Calculated properties

Q: What does PBE+D3(BJ) give for Pt₃SSe₅ (No. 146) (under biaxial strain of -3% in the (0001) plane) (remark: doubtful)?
A: The mean density of states in a window of roughly ±0.2 eV centred on EF is 0.178 states/eV per atom.

Task: estimate the LDA (VWN) result for MoReS₄ (No. 187) (in the MoReSe₄ lattice).
Answer: mean density of states in a window of roughly ±0.2 eV centred on EF 0.474 states/eV per atom

Task: estimate the LDA (VWN) result for HfWN₂ (No. 187).
Answer: mean density of states in a window of roughly ±0.2 eV centred on EF 0.176 states/eV per atom and average electron speed at the Fermi level 2.826 10⁵ m/s

Q: What does MS2 give for InPbTe (No. 166)?
A: The mean density of states in a window of roughly ±0.2 eV centred on EF is 0.196 states/eV per atom.

Q: What does TPSS give for TaNbSi2 (R-3m)?
A: The mean density of states in a window of roughly ±0.2 eV centred on EF is 0.630 states/eV per atom and the average electron speed at the Fermi level is 4.910 10⁵ m/s.

Task: estimate the PBEsol result for Co3Mn2S2 (R-3m).
Answer: mean density of states in a window of roughly ±0.2 eV centred on EF 0.810 states/eV per atom, spin polarization near EF 57.45 % and maximum spin magnetic moment on a single atom 3.444 μB

Task: estimate the PBEsol result for CaTiAsBr (Pmm2) (on the lattice of CaTiAsI) (remark: doubtful).
Answer: mean density of states in a window of roughly ±0.2 eV centred on EF 0.378 states/eV per atom and spin polarization near EF 96.50 %

Q: What does PBE give for Zr₄Nb₂N₃ (No. 12)?
A: The mean density of states in a window of roughly ±0.2 eV centred on EF is 0.690 states/eV per atom.